[DFT (LDA)] CsCl [Pm3̄m], (110) surface plane, 8.4 Å thick: ⟨dNN⟩ = 3.413 Å, geometric slab thickness excluding atomic radii = 5.555 Å, smallest interatomic separation = 3.410 Å
[DFT-PBEsol] MoSi2, (001) film, about 8 Å thick, with Ge for the outermost Si: ⟨dNN⟩ = 2.597 Å, thickness between the outermost atoms = 6.622 Å, separation between a replacement atom and the closest atom in the rest of the thin film = 2.651 Å
[DFT-PBEsol] AuCuIn₂O₄ [C2/m], (010) surface plane, 5.0 Å thick: ⟨dNN⟩ = 1.961 Å, geometric slab thickness excluding atomic radii = 3.372 Å, smallest interatomic separation = 1.823 Å
[DFT-PBEsol] In₄AlP₃As₂ [R3m], (112̄0) surface plane, 8.3 Å thick: ⟨dNN⟩ = 2.492 Å, geometric slab thickness excluding atomic radii = 7.142 Å, smallest interatomic separation = 2.325 Å
[DFT-PBEsol] Al₂MnCu [P4/mmm], (110) surface plane, 7.9 Å thick: ⟨dNN⟩ = 2.526 Å, geometric slab thickness excluding atomic radii = 6.120 Å, smallest interatomic separation = 2.498 Å
[DFT-PBEsol] Y2TeO6 [R-3], (10-11) surface, 14.7 Å film: ⟨dNN⟩ = 1.969 Å, geometric slab thickness excluding atomic radii = 13.18 Å, smallest interatomic separation = 1.884 Å
[rev-vdW-DF2] hexagonal MoTe₂, two-dimensional crystal, thickness 1 layer: ⟨dNN⟩ = 2.731 Å, thickness between the outermost atoms = 3.623 Å, lattice parameter along the a axis = 3.539 Å
[DFT-PBE] Zn₅Se₄Te [I4̄m2], (100) surface plane, 8.3 Å thick: ⟨dNN⟩ = 2.454 Å, geometric slab thickness excluding atomic radii = 6.765 Å, smallest interatomic separation = 2.421 Å
[DFT-PBE] InScAl2O6 [P21/c], (010) surface, 10.3 Å film: ⟨dNN⟩ = 1.853 Å, geometric slab thickness excluding atomic radii = 9.211 Å, smallest interatomic separation = 1.733 Å
[DFT-PBE] face-centered cubic Co, (110) surface plane, 12.4 Å thick: ⟨dNN⟩ = 2.419 Å, geometric slab thickness excluding atomic radii = 10.94 Å, smallest interatomic separation = 2.363 Å
[DFT (LDA)] TiWCN [P3m1], (112̄0) surface plane, 4.3 Å thick: ⟨dNN⟩ = 2.013 Å, geometric slab thickness excluding atomic radii = 2.701 Å, smallest interatomic separation = 1.954 Å
[DFT (LDA)] W₃Mo [Cmmm], (010) surface plane, 4.4 Å thick: ⟨dNN⟩ = 2.574 Å, geometric slab thickness excluding atomic radii = 2.077 Å, smallest interatomic separation = 2.543 Å